| Crystal | Symmetry | System | Method | Result |
|---|---|---|---|---|
| PbSSeSn | #160 | - | LDA | mean atomic volume 25 Å3/atom |
| MgPb2Se3 | #164 | +2.4% biaxial strain in the (0001) plane, other dimensions held | r2SCAN | harmonic average of the effective mass of holes over crystal directions 0.223 m₀; strain energy per atom 10.98 meV per atom; ⟨σ∥⟩ (tension positive) 2.683 GPa |
| O6Sc2Zn3 | #160 | - | PBEsol | formation energy per atom -2.4 eV per atom |
| MgZnS2 | Pmc21 | - | r2SCAN | mean atomic volume 21 Å3/atom |